Simulation summary

When F at a (11-21)[1-100] STGB in hcp Ru (substituted for Ru, areal solute concentration 4.77 atoms/nm²) is calculated with r2SCAN (remark: the solute changed the boundary's structure), the minimum F-Ru distance is 2.19 Å, the QTAIM (Bader) atomic charge of the F solute is -0.71 e and the change in grain boundary normal expansion with respect to the clean boundary is -0.09 Å.